compound	symmetry	method	remark	result
Ra2RhNbO6	Fm-3m	r²SCAN	-	mean Ra Bader volume 22.9 Å3; mean Rh Bader volume 11.9 Å3; mean Nb Bader volume 9.0 Å3; mean O Bader volume 11.8 Å3
Mg₂Ni₆C	Fm3̄m, no. 225	r²SCAN	-	C11 245 GPa; C12 136 GPa; C44 104 GPa
Hf2AlSi3	Amm2	r²SCAN	metallic, and in good metals electrons carry most of the heat	bulk modulus divided by modulus of rigidity 1.35; longitudinal acoustic velocity 5.80 km s⁻¹; shear wave velocity 3.54 km s⁻¹; vm 3.91 km s⁻¹; Debye temperature (ΘD) 457 K; minimum lattice thermal conductivity 1.1 W/m·K
Pd4InSb	Pnma	r²SCAN	-	Drude plasma frequency 3.86 eV; square root of the mean-square Fermi velocity 6.21 ×10⁵ m/s; ρ0 × λ 21.8 ×10⁻¹⁶ Ω m²; lowest plasma frequency ωp 3.41 eV; maximum plasma frequency 4.22 eV; figure of merit ρλ along the optimal transport axis 17.7 ×10⁻¹⁶ Ω m²
IrPdP	P4/nmm, no. 129	r²SCAN	-	mean Ir Bader volume 15.7 Å3; mean Pd Bader volume 16.5 Å3; mean P Bader volume 12.3 Å3
HfNb₄Mo₅	P4/mmm, no. 123	r²SCAN	-	Hf 5d projected DOS at the Fermi level (states/eV per Hf atom) 0.69; Nb 4d projected DOS at the Fermi level (states/eV per Nb atom) 0.47; Mo 4d projected DOS at the Fermi level (states/eV per Mo atom) 0.81
HfTi₄Te₈	C2, no. 5	HSE	-	theoretical Eg 0.00 eV
K₂InNpCl₆	C2/m, no. 12	r2SCAN+rVV10	-	net magnetization 0.40 μ_B/atom
PbThI₆	P3̄1c, no. 163	r2SCAN+rVV10	-	mean Pb Bader volume 26.9 Å3; mean Th Bader volume 23.1 Å3; mean I Bader volume 50.4 Å3
Sr2Au7Sb	P-4m2	r²SCAN	-	mean net atomic charge of Sr from Bader analysis 1.50 e; mean net atomic charge of Au from Bader analysis -0.47 e; mean net atomic charge of Sb from Bader analysis 0.30 e
BiCoSe	Pmn2₁, no. 31	r²SCAN	-	Vzz at the Bi nucleus 81.1 ×10²¹ V/m²; EFG asymmetry (Bi) 0.47; abs(CQ) for Bi 828 MHz; max. NQR freq. (Bi) 135 MHz; Vzz at the Co nucleus -1.01 ×10²¹ V/m²; EFG asymmetry (Co) 0.65
La₃Ag₂Sn	Cmmm, no. 65	r²SCAN	-	bare intraband plasma frequency ħω_p 3.31 eV; minimum unscreened ħω_p over polarizations 3.07 eV; lowest plasmon energy 11.23 eV; Q_LSP (−ε′/ε″) at 633 nm 0.17; opaque-surface solar absorptance α_sol 44 %; T_vis of a 10 nm film 32 %